Calculated properties

- cubic La3Sb (Pm-3m): r2SCAN volume 31.4 Å³ per atom